## O1 Sr2 Te1 (space group P4/nmm)
diffusion Monte Carlo on cohesion (with LDA's fixed nodes, against r2SCAN) results
diffusion Monte Carlo correction to the cohesive energy: -0.04 eV per atom

## CsSbSe2 (space group P21/c)
r2SCAN results
net magnetic moment μ: 0.0 Bohr magnetons per atom